First-principles data

r2SCAN+rVV10 predicts that the reaction N-H* + Ni(iPr-amd)2 → N-Ni(iPr-amd)* + HiPr-amd (first ligand exchange; iPr-amd = N,N'-diisopropylacetamidinato) on β-Si3N4(0001) with 6.0 NH2 and 6.0 NH per nm² (1.50 nm² cell) has a H-N distance at the transition state (a bond that the reaction forms) of 1.27 Å, a Ni-N distance at the transition state (a bond that the reaction forms) of 2.19 Å, a N-H distance at the transition state (a bond that the reaction breaks) of 1.32 Å, a Ni-N distance at the transition state (a bond that the reaction breaks, shorter of two) of 2.05 Å, a Ni-N distance at the transition state (a bond that the reaction breaks, longer of two) of 3.05 Å and a lower bound on the transition state's imaginary frequency of 992 cm-1. r2SCAN+rVV10 predicts that the reaction O-Ga(NMe2)2* + H2O → O-Ga(NMe2)(OH)* + HNMe2 (co-reactant's ligand exchange; following O-H* + Ga(NMe2)3 → O-Ga(NMe2)2* + HNMe2; the grafted Ga is bonded to one O and one OH of the surface) on hydroxylated ZnO (wurtzite) (0001), 5.6 bridging OH/nm^2 (1.08 nm² cell) (remark: the polar slab has an unscreened field) has a H-N distance at the transition state (a bond that the reaction forms) of 1.29 Å, a Ga-O distance at the transition state (a bond that the reaction forms) of 2.19 Å, a O-H distance at the transition state (a bond that the reaction breaks) of 1.22 Å, a Ga-N distance at the transition state (a bond that the reaction breaks) of 2.02 Å and a lower bound on the transition state's imaginary frequency of 883 cm-1.